Simulation summary

| compound | case | theory | Si charge in Knizia's intrinsic atomic orbital scheme [e] | intrinsic atomic orbital charge on the 8-hydroxyquinolinate ligand [e] | average IAO charge per hydroxide ligand [e] | IAO charge on the most positive H [e] |
|---|---|---|---|---|---|---|
| [Si(C₉H₆NO)(OH)₄]⁻ in aqueous solution | trigonal bipyramidal, singlet, ligand bound by 1 phenolic O; ligand, in any protonation state: 8-hydroxyquinolinate | ωB97M-V/SMD//B3LYP-D4 with no outer waters | 1.86 | -0.65 | -0.55 | 0.398 |